formula & system & functional & remark & result \\
\hline
pair of neutral Ni and Cu atoms in vacuum & lowest state found, head-on (180° c.m. scattering), c.m. energies & scalar-relativistic PBE0 & not checked against measurements & minimum interatomic separation R_min in a collision at 1000 eV 0.531 Å; minimum interatomic separation R_min in a collision at 3000 eV 0.3801 Å \\
an isolated pair of neutral Cr and Cs atoms & lowest electronic state found, head-on collision, by centre-of-mass energy & scalar-relativistic r2SCAN & not checked against measurements & minimum interatomic separation R_min in a collision at 1 eV 2.330 Å; minimum interatomic separation R_min in a collision at 3 eV 2.050 Å; minimum interatomic separation R_min in a collision at 10 eV 1.730 Å; minimum interatomic separation R_min in a collision at 30 eV 1.438 Å; minimum interatomic separation R_min in a collision at 100 eV 1.128 Å; minimum interatomic separation R_min in a collision at 300 eV 0.871 Å \\
pair of neutral B and Os atoms in vacuum & lowest state found, head-on (180° c.m. scattering), c.m. energies & scalar-relativistic LDA & not checked against measurements & minimum interatomic separation R_min in a collision at 1000 eV 0.4179 Å; minimum interatomic separation R_min in a collision at 3000 eV 0.2736 Å \\
pair of neutral V and Ag atoms in vacuum & lowest state found, head-on (180° c.m. scattering), c.m. energies & scalar-relativistic PBE0 & not checked against measurements & minimum interatomic separation R_min in a collision at 1000 eV 0.601 Å; minimum interatomic separation R_min in a collision at 3000 eV 0.4169 Å \\